DFT results

1. NbPRh (Pnma), neutral P vacancy (V_P), 24-atom cell, chemical potentials of the pure elements: DFT (r2SCAN) E_form 2.98 eV